Computed values

When BaPtF₆ (barium platinum fluoride) (space group R3̄) is calculated with r²SCAN, the formation energy from the elements is -2.68 eV per atom. When ordered inverse spinel Mg₂SnO₄ (space group P4₁22) (temperature: 300, bands: hse06, carriers: electrons, doping: 19) is calculated with perturbation theory (r2SCAN), the optical dielectric constant (AMSET input) is 3.3. When Bi₂CdS₄ (bismuth cadmium sulfide) (space group P4̄m2) is calculated with the learned potential PET-MAD, at its own relaxed structure and not DFT's, the mean atomic volume of the MLFF-optimized structure is 27.08 Å³/atom, the MLIP formation energy (MLIP-relaxed structures) is -0.412 eV per atom and the ML-potential decomposition energy (negative if stable, all structures relaxed with the same potential) is 124 meV atom⁻¹. When BaGa₂O₃S (space group Imm2) is calculated with r²SCAN, the formation energy from the elements is -2.19 eV per atom. We ran r²SCAN on Li3Al (space group Pm-3m) and found that its magnetization M is 0.09 μB per atom. We ran r2SCAN+rVV10 on Na₂VO₂N (space group Cmc2₁) and found that its calculated electronic band gap is 2.76 eV. We ran r²SCAN on KCa₄(BO₃)₃ (space group Ama2) and found that its calculated Eg (direct) is 5.45 eV. We ran r2SCAN+rVV10 on SrHBr (space group P4/nmm) and found that its pressure coefficient of the mean refractive index is 13.31 10⁻³ per GPa, its stress-optical constant C_max is 3.05 per TPa, its largest longitudinal-mode acousto-optic figure of merit is 9.90 10⁻¹⁵ s³/kg and its max. Brillouin FOM (n⁷p²/ρv) is 156.3 10⁻⁹ m² s/kg. When CdZnS2 (space group I-42d) is calculated with G0W0 with spin-orbit coupling, the calculated electronic band gap is 2.87 eV. When La3HoO4Te2 (space group Amm2) is calculated with PBEsol (remark: 4f moments left out), the magnetization M is 0.00 μB per atom. Experimentally, ZnP2 (phase not stated) has a formation enthalpy of -101.7 kJ/mol (298 K). When ZnP₂ (zinc phosphide) (space group Pna2₁) is calculated with r2SCANh, the formation energy from the elements is -0.34 eV per atom. When Ca₇NiGe (calcium nickel germanide) (space group P6̄m2) is calculated with r²SCAN, the average volume per atom is 36.7 Å³/atom. We ran r²SCAN on LiRh₂B₂ (lithium rhodium boride) (space group I4₁/amd) and found that its density is 7.15 g/cm³, its formation energy with respect to competing phases is 211 meV atom⁻¹, its E_coh per atom is 5.24 eV per atom and its density of states at the Fermi energy is 0.34 per eV per atom. We ran HSE06 on Cs₃AuCN₂ (space group Pmmm) and found that its calculated Eg (direct) is 2.63 eV. We ran r²SCAN on Li₂Cd₃SiAs₄ (space group C2) and found that its average volume per atom is 22.1 Å³/atom. When TlIn₃Br₄ (thallium indium bromide) (space group Pmm2) is calculated with optB86b-vdW, the density is 5.60 g/cm³ and the formation energy with respect to competing phases is 4 meV atom⁻¹.